Simulation summary

ZrSSe, atomically thin sheet, biaxially strained in plane by +3%
functional: optB88-vdW
remark: doubtful
electron affinity (EA): 5.23 eV

Sn$_2$HfTiO$_6$ (space group Pmm2)
functional: PBE
lowest Γ-point phonon frequency excluding acoustic modes (imaginary reported as negative): -53.06 cm⁻¹
average high-frequency dielectric constant: 6.378

Mg$_3$CdO$_4$ (space group Pm$\bar{3}$m), -1.5% isotropic strain within the (111) plane
functional: HSE06
theoretical minimum direct band gap: 4.620 eV

pyrite-type HAlO$_2$
functional: LDA
directional harmonic mean hole mass ⟨1/m$_h$*⟩⁻¹: 1.083 m_0